First-principles data

crystal, case, theory, remark, Bader charge on the reacting Si in the TS [e], Bader charge on the reacting N in the TS [e]
β-Si3N4(0001) with 6.0 × 10¹⁴ F/cm² and 6.0 × 10¹⁴ NH/cm², "etch step (*N)2(*NH)SiF + HF(g) + HF(g) → (*N)2SiF2···*NH2 + HF(g) (HF adding across the Si-N back bond (to *NH), with a second HF as the proton's relay), 1.50 nm² supercell", r2SCAN+rVV10, charges from the smooth valence density, 3.14, -1.84